AlMe3 adsorbed on Mo(110), with half a layer of O in threefold hollows (2×1), adsorbed without dissociation, 0.89/nm²; r²SCAN+rVV10 (remark: not checked against measurements; counts from the monomer, though the vapour can be largely dimers; at best metastable, as a reacted form is lower in r2SCAN+rVV10); E_slab+ads − E_slab − E_ads,free -1.51 eV
HF adsorbed on α-quartz SiO2(10-10) with 7.6 vicinal silanols per nm², coverage 0.76 per nm², intact; CCSD(T)-corrected RPA+rSE//r²SCAN+rVV10 (remark: not checked against measurements); E_slab+ads − E_slab − E_ads,free -0.55 eV
atomic O adsorbed on fluorinated monoclinic HfO2(-111), with 18.3 F per nm², coverage of 0.76 nm⁻²; ωB97M-V//r²SCAN+rVV10 (remark: not checked against measurements; the surface is metastable, as it has a lower form; a bond of the surface opens); E_slab+ads − E_slab − E_ads,free -1.55 eV; adsorption energy referenced to half a gas-phase O2 molecule 1.12 eV
SiCl4 adsorbed on silicon (100)-(2×1) terminated with one Cl per dimer atom, adsorbed without dissociation, 0.85/nm²; RPA+rSE@PBEsol//r²SCAN+rVV10 (remark: not checked against measurements); E_slab+ads − E_slab − E_ads,free -0.28 eV
NO on NH2/NH-covered amorphous Si3N4 (4.3 and 4.3 per nm², respectively), adsorbed without dissociation, 0.86/nm²; RPBE-D3//r²SCAN+rVV10 (remark: not checked against measurements; one small patch, and a learned potential made the glass; the surface is metastable, as it has a lower form); E_slab+ads − E_slab − E_ads,free -0.33 eV
hexafluoroacetylacetone (enol) adsorbed on AlN(0001), with NH2 on three in four of the top Al atoms and NH3 on the rest, coverage 1.00 per nm², intact; r²SCAN+rVV10 (remark: not checked against measurements; the slab has an unscreened polarization field; at best metastable, as a reacted form is lower in r2SCAN+rVV10); E_slab+ads − E_slab − E_ads,free -0.73 eV
clean c-TaN(100) substrate, distorted, after AsH3 adsorption, adsorbed without dissociation, 0.65/nm²; vdW-DF2 (remark: the same calculation in r2SCAN+rVV10 missed its lab check; the thin slab distorts; the surface is metastable, as it has a lower form; at best metastable, as a reacted form is lower in r2SCAN+rVV10); E_slab+ads − E_slab − E_ads,free -0.44 eV
Bi(OtBu)3 adsorbed on bare Cu(111), adsorbed without dissociation, 0.67/nm²; r²SCAN+rVV10 (remark: this method missed its lab check); E_slab+ads − E_slab − E_ads,free -2.72 eV
Si(NMe2)4 adsorbed on hydroxylated α-Al2O3(0001), with 15.3 bridging OH per nm², adsorbed without dissociation, 0.73/nm²; r²SCAN+rVV10 (remark: not checked against measurements); E_slab+ads − E_slab − E_ads,free -0.90 eV
ZnEt2 adsorbed on bare In0.5Ga0.5As(110), adsorbed without dissociation, 0.51/nm²; r²SCAN+rVV10 (remark: this method missed its lab check; the alloy is an ordered stand-in); E_slab+ads − E_slab − E_ads,free -1.18 eV
ZnEt2 adsorbed on bare MgO(100), adsorbed without dissociation, 0.71/nm²; RPBE-D3//r²SCAN+rVV10 (remark: not checked against measurements); E_slab+ads − E_slab − E_ads,free -0.85 eV
N2/Cl/Si0.5Ge0.5(100)-(2×1) with 1 ML Cl, i.e. one Cl per surface dimer atom, adsorbed without dissociation, 0.82/nm²; RPBE-D3//r²SCAN+rVV10 (remark: not checked against measurements; one random arrangement of the alloy); E_slab+ads − E_slab − E_ads,free -0.10 eV
Ti(NMe2)4 adsorbed on Ru(0001), with a full layer of H in fcc hollows, adsorbed without dissociation, 0.99/nm²; vdW-DF2 (remark: not checked against measurements; at best metastable, as a reacted form is lower in r2SCAN+rVV10); E_slab+ads − E_slab − E_ads,free -0.74 eV
SiCl2 adsorbate on the Co/Si-terminated CoSi2(110) facet; optB88-vdW//rev-vdW-DF2 (remark: the same calculation in rev-vdW-DF2 missed its lab check); chemisorption or physisorption energy (negative if bound) -2.15 eV; E_f [HCl(g)/SiH4(g)/H2(g) reference] -2.40 eV
SiCl2/hydroxylated m-ZrO2(-111), bridging OH density 4.5 nm⁻², adsorbed without dissociation, 0.75/nm²; r²SCAN+rVV10 (remark: not checked against measurements; a bond of the surface opens); E_slab+ads − E_slab − E_ads,free -2.58 eV
H2 adsorbate on the Co/Si-terminated CoSi(100) facet; optB88-vdW//rev-vdW-DF2 (remark: the same calculation in rev-vdW-DF2 missed its lab check); chemisorption or physisorption energy (negative if bound) -0.59 eV
Hf(NEtMe)4 adsorbed on bare α-MoO3(010), adsorbed without dissociation, 0.77/nm²; r²SCAN+rVV10 (remark: not checked against measurements; the gap nearly closes, so it's sensitive to the cell and method); E_slab+ads − E_slab − E_ads,free -1.81 eV
TiCl4/W(110), clean surface, adsorbed without dissociation, 0.88/nm²; r²SCAN+rVV10 (remark: this method missed its lab check; at best metastable, as a reacted form is lower in r2SCAN+rVV10); E_slab+ads − E_slab − E_ads,free -3.78 eV
Cl adatom on Ni(111); rev-vdW-DF2 (remark: this method missed its lab check); chemisorption or physisorption energy (negative if bound) -3.66 eV; formation energy referenced to gas-phase HCl and H2 -1.38 eV
ZnEt2 adsorbed on bare TiN(111), ending in Ti, adsorbed without dissociation, 0.68/nm²; r²SCAN+rVV10 (remark: this method missed its lab check; the slab's magnetism is unchecked; the slab's magnetism is probably much exaggerated; at best metastable, as a reacted form is lower in r2SCAN+rVV10); E_slab+ads − E_slab − E_ads,free -2.59 eV
TMA on the clean Rh(111) surface, adsorbed without dissociation, 1.01/nm²; rev-vdW-DF2 (remark: the same calculation in r2SCAN+rVV10 missed its lab check; counts from the monomer, though the vapour can be largely dimers); E_slab+ads − E_slab − E_ads,free -2.23 eV
PF3 adsorbate on the Al/Ni-terminated NiAl(110) facet; r²SCAN+rVV10//rev-vdW-DF2 (remark: the same calculation in rev-vdW-DF2 missed its lab check); chemisorption or physisorption energy (negative if bound) -1.39 eV; E_f [HF(g)/PH3(g)/H2(g) reference] -2.78 eV
atomic F adsorbed on chlorinated rutile TiO2(110), with 2.6 terminal Cl and 2.6 bridging Cl per nm², coverage 0.87 per nm²; r²SCAN+rVV10 (remark: not checked against measurements; depends on the slab's thickness; a bond of the surface opens); E_slab+ads − E_slab − E_ads,free -3.36 eV; adsorption energy referenced to half a gas-phase F2 molecule -2.50 eV
adsorbed SiCl3CH3 on Si-terminated tetragonal WSi2(112); rev-vdW-DF2 (remark: this method missed its lab check); chemisorption or physisorption energy (negative if bound) -0.44 eV; ΔE_form (ref. CH4(g), SiH4(g), HCl(g), H2(g)) -2.82 eV